Calculated properties

Calculations on Mo(C6H6)2 adsorbed on AlN(0001) with 0.75 ML NH$_{2}$ + 0.25 ML NH$_{3}$ on the surface Al atoms (1.00 nm² cell) with optB88-vdW//r2SCAN+rVV10 (remark: not checked against measurements; a structure isn't fully relaxed; the polar slab has an unscreened field) yield a non-dissociative adsorption energy (negative if bound) of -0.70 eV.
Calculations on bis(2,4-dimethylpentadienyl)ruthenium adsorbed on W(110) (clean surface) (1.13 nm² cell) with r2SCAN+rVV10 (remark: crowded by its periodic images; the adsorbed molecule has a nearly broken bond) yield a non-dissociative adsorption energy (negative if bound) of -5.36 eV.
With HSE06-D3(BJ)//r2SCAN+rVV10, we obtain for tricarbonyl(trimethylenemethane)ruthenium adsorbed on a full inhibitor layer of bis(dimethylamino)dimethylsilane (bound by SiMe2(NMe2)2 + H* → SiC4H12N* + C2H7N; 2.3 per nm²) on hydroxylated m-ZrO$_{2}$(-111) with 4.5 × 10¹⁴ bridging OH/cm² (1.33 nm² cell) (remark: not checked against measurements; the reference layer relaxed to a lower form) a non-dissociative adsorption energy (negative if bound) of -0.42 eV.
With optB88-vdW//r2SCAN+rVV10, we obtain for butanoic acid adsorbed on Cu(111) (clean surface) (0.88 nm² cell) (remark: not checked against measurements) a non-dissociative adsorption energy (negative if bound) of -0.69 eV.
Calculations on H2 adsorbed on a full inhibitor layer of pivalic acid (bound by tBuCOOH + OH* → C5H9O2* + H2O; 2.8 per nm²) on amorphous SiO2 with 4.1 OH per nm² (1.45 nm² cell) with HSE06-D3(BJ)//r2SCAN+rVV10 (remark: r2SCAN+rVV10 missed its lab check on layers' densities and losses; one patch of a glass that a learned potential made; the slab has a lower form) yield a non-dissociative adsorption energy (negative if bound) of -0.13 eV.
With rev-vdW-DF2//r2SCAN+rVV10, we obtain for bis(cyclopentadienyl)dihydridomolybdenum adsorbed on a full inhibitor layer of aniline (bound by aniline → C6H6N* + ½ H2; 4.5 per nm²), less one molecule per cell, on bare TiN(100) (1.78 nm² cell) (remark: not checked against measurements) a non-dissociative adsorption energy (negative if bound) of -0.39 eV.
With r2SCAN+rVV10, we obtain for aniline adsorbed on a-Al$_{2}$O$_{3}$ (F coverage: 7.2 nm⁻²) (1.11 nm² cell) (remark: not checked against measurements; includes a rearrangement of the surface; one patch of a glass that a learned potential made; the slab has a lower form) a non-dissociative adsorption energy (negative if bound) of -2.01 eV.
Calculations on dicarbonyl(cyclopentadienyl)(ethyl)ruthenium adsorbed on a full inhibitor layer of acetylacetone (enol) (bound by Hacac + NH2* → C5H7O2* + NH3; 3.4 per nm²), less one molecule per cell, on amorphous Si$_{3}$N$_{4}$ film surface with NH$_{2}$ and NH site densities of 4.3 and 4.3 nm⁻², respectively (1.16 nm² cell) with r2SCAN+rVV10 (remark: not checked against measurements; one patch of a glass that a learned potential made; the slab has a lower form) yield a non-dissociative adsorption energy (negative if bound) of -0.85 eV.
Calculations on HfCl4 adsorbed on a full inhibitor layer of bis(dimethylamino)dimethylsilane (bound by SiMe2(NMe2)2 + H* → SiC4H12N* + C2H7N; 1.7 per nm²), less one molecule per cell, on amorphous HfO$_{2}$ with 6.7 OH/nm² (1.19 nm² cell) with rev-vdW-DF2//r2SCAN+rVV10 (remark: not checked against measurements; one patch of a glass that a learned potential made) yield a non-dissociative adsorption energy (negative if bound) of -1.78 eV.
With r2SCAN+rVV10, we obtain for H2O adsorbed on a full inhibitor layer of acetic acid (bound by AcOH → C2H3O2* + ½ H2; 7.6 per nm²) on Ru(0001) (clean surface) (1.57 nm² cell) (remark: this method missed its lab check on layers' densities and losses; includes a rearrangement of the surface) a non-dissociative adsorption energy (negative if bound) of -0.72 eV.
With optB88-vdW//r2SCAN+rVV10, we obtain for H2 adsorbed on a full inhibitor layer of butylphosphonic acid (bound by BuPO3H2 + OH* → PC4H10O3* + H2O; 3.4 per nm²) on amorphous TiO2 with 4.1 OH per nm² (1.46 nm² cell) (remark: r2SCAN+rVV10 missed its lab check on layers' densities and losses; one patch of a glass that a learned potential made) a non-dissociative adsorption energy (negative if bound) of -0.14 eV.
Calculations on bis(ethylbenzene)molybdenum adsorbed on a full inhibitor layer of aniline (bound by aniline → C6H6N* + ½ H2; 2.6 per nm²), less one molecule per cell, on bare Mo(110) (1.54 nm² cell) with rev-vdW-DF2//r2SCAN+rVV10 (remark: not checked against measurements; a structure isn't fully relaxed) yield a non-dissociative adsorption energy (negative if bound) of -1.16 eV.
Calculations on tricarbonyl(trimethylenemethane)ruthenium adsorbed on a full inhibitor layer of bis(dimethylamino)dimethylsilane (bound by SiMe2(NMe2)2 → SiC6H17N2* + ½ H2; 1.2 per nm²), less one molecule per cell, on bare Pt(111) (1.67 nm² cell) with rev-vdW-DF2//r2SCAN+rVV10 (remark: not checked against measurements) yield a non-dissociative adsorption energy (negative if bound) of -3.35 eV.